Simulation summary

alpha-quartz SiO2 [P3221], C on O's site next to C on Si's site, charge +2, C1 symmetry, local vibrational mode: the 3rd highest of 4; r²SCAN (remark: its lab check passed, but had no case like this); harmonic vibrational frequency: 1455 cm^-1; wavenumber ν̃ in the harmonic approximation with both defect C atoms labelled with C-13 instead of C-12: 1425 cm^-1